formula & space group & case & method & remark & result \\
\hline
MgVO$_{3}$ & Cmcm & - & r²SCAN & - & largest spin moment on one atom 0.789 μB \\
La2CoRhO6 & R-3 & (11-20) surface, 5.6 Å film & r²SCAN & - & largest spin moment on one atom 1.819 μB \\
Ba4IrO6 & R-3c & - & GGA-PBEsol & - & largest spin moment on one atom 0.465 μB \\
VP$_{2}$O$_{7}$ & P1 & - & r²SCAN & - & largest spin moment on one atom 0.784 μB \\
BaMnF6 & R-3m & - & GGA-PBEsol & - & largest spin moment on one atom 2.688 μB; magnetocrystalline anisotropy (positive for an easy axis) -0.009 meV/atom; magnetocrystalline anisotropy per volume (positive for an easy axis) -0.113 MJ/m³; orbital moment of the most magnetic element -0.022 μB \\
Li$_{2}$MnBr$_{4}$ & Cmmm & - & MS-PBEl & - & largest spin moment on one atom 4.526 μB \\
monoclinic InVO$_{4}$ & C2/m & Ge$_{\mathrm{O}}$ defect (site 4 of 5), 1 in 16 & DFT-LDA & doubtful: differences from other cells or methods may come from unequal k-meshes, smearings or other settings & largest spin moment on one atom 1.025 μB \\
(11-20) LiCrSe$_{2}$ surface & R-3m & 11.0 Å film & HSE & - & largest spin moment on one atom 3.201 μB \\
CsRb$_{2}$OsO$_{4}$ & I-4m2 & - & r2SCAN+D3(BJ) & - & largest spin moment on one atom 0.467 μB \\
AgFeF4 & Cmcm & - & DFT-LDA & not the ground state & largest spin moment on one atom 4.287 μB \\
HfPt$_{2}$S$_{6}$ & R-3 & Bi$_{\mathrm{Hf}}$ defect, 1 in 4 & revPBE0 & - & largest spin moment on one atom 0.088 μB \\
Sr$_{2}$RuCuO$_{6}$ & R3 & - & HSE & doubtful & largest spin moment on one atom 1.895 μB \\